{"formula": "an O vacancy with Mg in place of Hf beside it near the interface of amorphous HfO2 on amorphous In2O3", "case": "0.0 Å into the amorphous HfO2 from interface 1", "xc": "TASK", "remark": "one site in one model; a metastable level in HSE06; the same calculation in HSE06 missed its lab check", "(+2/+1) charge transition level above the VBM of amorphous In2O3 [eV]": 0.55, "(+1/0) charge transition level above the VBM of amorphous In2O3 [eV]": 0.13}